We ran r²SCAN on triclinic calcium magnesium niobium nitride (CaMg₃Nb₂N₆) (space group P1) and found that its theoretical band gap Eg is 1.6 eV. We ran PBEsol on triclinic GaAlHgTe₂Se₂ (space group P1) and found that its theoretical band gap Eg is 1.1 eV. We ran vdW-DF-cx on a (010)-oriented film of In₂ZnPdPt₂Hf₃ (~13 Å thick ({10-10} of the parent hexagonal lattice)) and found that its theoretical band gap Eg is 0.0 eV. We ran LDA on a (001) slab of tetragonal V-Cr compound VCr₂ (space group I4/mmm) (d_slab = 8.6 Å) and found that its theoretical band gap Eg is 0.0 eV. When a (110) slab of tetragonal Rh-Co-Al compound Rh₂CoAl₃ (space group P4/mmm) (d_slab = 8.3 Å) is calculated with PBEsol, the theoretical band gap Eg is 0.0 eV. We ran HSE06+D3(BJ) on monoclinic hafnium titanium vanadium selenide (HfTiVSe₆) (space group Cm) and found that its theoretical band gap Eg is 0.0 eV. We ran HSE06 on a (110) slab of tetragonal Ir-Pt compound Ir₃Pt (space group P4/mmm) (d_slab = 5.8 Å) and found that its theoretical band gap Eg is 0.0 eV. When Pd8Al (space group I4/mmm) is calculated with r2SCAN+D3(BJ)-ATM+SOC, the theoretical band gap Eg is 0.0 eV.